{"compound": "β-Si3N4(0001) with 6.0 F and 6.0 NH per nm²", "system": "Cl atom (bonded to Al; one of 3 alike) of intact adsorbed AlCl3, coverage 0.67 per nm²", "method": "r2SCAN+rVV10", "d_Cl-Al [Å]": 2.10, "perpendicular height above the outermost heavy atom of the adsorbate-free substrate [Å]": 2.1}